Calculated properties

- Ta2Si2CGe3 in Cmm2, at 12 GPa: DFT (LDA) mean atomic volume 14.2 Å3/atom
- ZrNiP in P-62m, hexagonal: SevenNet-l3i5 (machine-learned potential) mean atomic volume 14.5 Å3/atom